Simulation summary

When a loss peak (mostly the bend of CH bonded to two C and Hf) in the infrared difference spectrum (after less before, reacting groups only, field normal to the surface, 20 cm-1 line width) of the step O-Hf(C5H5)(OH)2* + H2O → O-Hf(OH)3* + CpH (earlier: HfCp(NMe2)3 binds at O-H and loses NMe2 as HNMe2, then H2O replaces the grafted group's NMe2 with OH, releasing HNMe2 (twice)) on α-cristobalite SiO2(101) with 4.9 single silanols per nm² (1.6 nm² cell) is calculated with r2SCAN+rVV10 (remark: such values missed their lab check in r2SCAN+rVV10; the product may have lower forms), the harmonic wavenumber is 1463 cm-1.